Computed values

At the rev-vdW-DF2 level, (CH3)3CNH2 on ruthenium(0001) with a Me-amd precoverage of 3.1 per nm² (1.59 nm² cell, Me-amd: N,N'-dimethylacetamidinate) shows a max. C-C bond length (adsorbate) of 1.54 angstrom and a carbon–nitrogen bond length in the adsorbate of 1.48 angstrom.